Simulation summary

Within DFT (PBE), tetragonal TaHfSi in P4/nmm, No. 129 is found to have a volume per atom of 17.9 Å3/atom.
orthorhombic PtCs₄I₂ in Cmmm, No. 65 was studied in DFT (PBE), where its volume per atom equals 66.9 Å3/atom.